compound; symmetry; case; theory; net spin on all the Hf atoms [electrons]; net spin on all the O atoms [electrons]; net spin on all the S atoms [electrons]; net spin on all the Ta atoms [electrons]
monoclinic hafnium oxide; P2₁/c; S-Ta pair (S(O)–Ta(Hf)), charge state 0, total spin 1/2, O site with CN = 3 (avg. O–Hf 2.08 Å), point group ≈ C1; HSE06; 0.07; 0.23; 0.03; 0.67